Computed values

gaseous LuMe, name: methyllutetium | binary-encounter-Bethe (BEB) theory on Hartree-Fock orbitals with an ωB97M-V threshold (remark: not checked against measurements; Hartree-Fock's electronic state may differ from DFT's) | maximum of the total ionization cross section σ_ion(E) for electron collisions: 8.53 Å² | electron energy at the peak of the ionisation cross section: 58 eV
gaseous Al(vinyl), name: vinylaluminium | binary-encounter-Bethe (BEB) theory on Hartree-Fock orbitals with an ωB97M-V threshold (remark: not checked against measurements) | maximum of the total ionization cross section σ_ion(E) for electron collisions: 8.90 Å² | electron energy at the peak of the ionisation cross section: 57 eV
gaseous SiOI2, name: diiodooxosilicon | binary-encounter-Bethe (BEB) theory on Hartree-Fock orbitals with an ωB97M-V threshold (remark: not checked against measurements) | maximum of the total ionization cross section σ_ion(E) for electron collisions: 13.1 Å² | electron energy at the peak of the ionisation cross section: 64 eV
gaseous GeCl(NH2), name: amidochlorogermanium | binary-encounter-Bethe (BEB) theory on Hartree-Fock orbitals with an ωB97M-V threshold (remark: not checked against measurements) | maximum of the total ionization cross section σ_ion(E) for electron collisions: 9.14 Å² | electron energy at the peak of the ionisation cross section: 67 eV